DFT results

LAK on r2SCAN geometries run on amorphous indium-gallium oxide (2:1 In:Ga), In atom (bonded to 5 O and 1 H; to 6 O without the defect; 2.33 Å from the defect) at an O vacancy holding one H (charge +1; as H on metal; the missing O was bonded to 4 In; nearest metals In at 2.2 Å, In at 2.2 Å, In at 2.4 Å, In at 2.6 Å and In at 3.6 Å) (remark: such values missed their lab check, which had only other elements; a learned potential made the glass) finished: ¹¹⁵In quadrupolar coupling constant C_Q = -411 MHz
r2SCAN run on amorphous indium-zinc oxide (5:1 In:Zn), In atom (bonded to 5 O; to 6 O without the defect; 2.86 Å from the defect) at an O vacancy (charge +2; the missing O was bonded to 3 In and 1 Zn; nearest metals Zn at 1.3 Å, In at 2.3 Å, In at 2.4 Å, In at 2.9 Å and Zn at 3.2 Å) (remark: such values missed their lab check, which had only other elements; a learned potential made the glass; includes a lasting rearrangement of the glass) finished: ¹¹⁵In quadrupolar coupling constant C_Q = 196 MHz, quadrupolar asymmetry parameter η_Q = 0.41
HSE06 on r2SCAN geometries run on amorphous indium-gallium oxide (3:1 In:Ga), In atom (bonded to 6 O and 1 H; to 6 O without the defect; 2.43 Å from the defect) at interstitial H (charge -1; as H on metal; nearest metals In at 2.0 Å, In at 2.1 Å, In at 2.1 Å, In at 2.4 Å and In at 4.0 Å) (remark: such values missed their lab check, which had only other elements; a learned potential made the glass; usually not the lowest form at this charge) finished: ¹¹⁵In quadrupolar coupling constant C_Q = -218 MHz
r2SCAN run on amorphous multicomponent oxide with In, Ga and Zn cations in a mole ratio of 3:2:1, In atom (bonded to 6 O; 3.53 Å from the defect) at an O vacancy holding two H (charge 0; as two H on metals; the missing O was bonded to 1 In and 2 Ga; nearest metals Ga at 2.1 Å, In at 2.1 Å, Ga at 2.4 Å, Ga at 3.2 Å and In at 3.7 Å) (remark: such values missed their lab check, which had only other elements; a learned potential made the glass; the sign means little, as η is near 1) finished: ¹¹⁵In quadrupolar coupling constant C_Q = -121 MHz, quadrupolar asymmetry parameter η_Q = 0.91
HSE06 on r2SCAN geometries run on amorphous multicomponent oxide with In, Ga and Zn cations in a mole ratio of 1:1:2, In atom (bonded to 5 O; 2.39 Å from the defect) at interstitial H (charge -1; as a hydroxyl; nearest metals Zn at 2.2 Å, In at 2.4 Å, Zn at 2.4 Å, Zn at 2.7 Å and Zn at 3.0 Å) (remark: such values missed their lab check, which had only other elements; a learned potential made the glass; it may ionize in a larger cell; metals trap two of the electrons, and in HSE06 such forms are almost never as stable as charge +1) finished: ¹¹⁵In quadrupolar coupling constant C_Q = 88 MHz
HSE06 on r2SCAN geometries run on amorphous In-Ga-Zn oxide (In:Ga:Zn = 4:1:1), In atom (bonded to 5 O; 3.44 Å from the defect) at an O vacancy with one H 3.5 Å away (charge -1; as H on metal; the missing O was bonded to 2 In and 1 Ga; the metals nearest to the vacant site are In at 1.7 Å, In at 1.8 Å, In at 2.1 Å, In at 3.0 Å and In at 3.6 Å) (remark: such values missed their lab check, which had only other elements; a learned potential made the glass; it may ionize in a larger cell; metals trap two of the electrons, and in HSE06 such forms are almost never as stable as charge +1) finished: ¹¹⁵In quadrupolar coupling constant C_Q = 282 MHz
r2SCAN run on amorphous In-Zn oxide (In:Zn = 1:5), In atom (bonded to 6 O; 3.75 Å from the defect) at an O vacancy holding one H (charge -1; as H on metal; the missing O was bonded to 1 In and 3 Zn; nearest metals Zn at 1.7 Å, Zn at 1.9 Å, In at 2.1 Å, Zn at 2.6 Å and Zn at 2.9 Å) (remark: such values missed their lab check, which had only other elements; a learned potential made the glass; it may ionize in a larger cell; metals trap two of the electrons, and in HSE06 such forms are almost never as stable as charge +1) finished: ¹¹⁵In quadrupolar coupling constant C_Q = -180 MHz, quadrupolar asymmetry parameter η_Q = 0.64
r2SCAN run on amorphous multicomponent oxide with In, Ga and Zn cations in a mole ratio of 2:3:1, In atom (bonded to 5 O; to 6 O without the defect; 2.52 Å from the defect) at an O vacancy holding one H (charge +1; as H on metal; the missing O was bonded to 1 In and 2 Ga; nearest metals Ga at 1.6 Å, In at 2.5 Å, Ga at 2.8 Å, Ga at 2.8 Å and In at 3.2 Å) (remark: such values missed their lab check, which had only other elements; a learned potential made the glass; includes a lasting rearrangement of the glass) finished: ¹¹⁵In quadrupolar coupling constant C_Q = 335 MHz, quadrupolar asymmetry parameter η_Q = 0.43